Computed values

We ran r2SCAN on C13H13N3O (Pc, No. 7) and found that its r2SCAN gap without the coupling is 3.15 eV.
When Cs2Si2Se5 (C2/c, No. 15) is calculated with r2SCAN, the r2SCAN gap without the coupling is 3.05 eV.
When BaCdAsI (R-3m, No. 166) is calculated with r2SCAN, the r2SCAN gap without the coupling is 0.88 eV.
We ran r2SCAN on Ba3Al3N5 (P-1) and found that its r2SCAN gap without the coupling is 2.11 eV.
When LiBa4Mo2N7 (P2/c, No. 13) is calculated with r2SCAN, the r2SCAN gap without the coupling is 2.19 eV.
When Cs2Be3S4 (Ibam, No. 72) is calculated with r2SCAN, the r2SCAN gap without the coupling is 3.42 eV.
We ran r2SCAN on BiZnO2Cl (P21/m, No. 11) and found that its r2SCAN gap without the coupling is 3.91 eV.
When BaYGa3O7 (Cmm2, No. 35) is calculated with r2SCAN, the r2SCAN gap without the coupling is 3.97 eV.
We ran r2SCAN on TlAgMoO5 (C2/c) and found that its r2SCAN gap without the coupling is 1.37 eV.
We ran r2SCAN on C14H10Li2O6 (P21/c) and found that its r2SCAN gap without the coupling is 1.23 eV.
We ran r2SCAN on BaF4 (R-3m, No. 166) and found that its r2SCAN gap without the coupling is 2.11 eV.
We ran r2SCAN on SrPbMo2O8 (I-4m2) and found that its r2SCAN gap without the coupling is 3.96 eV.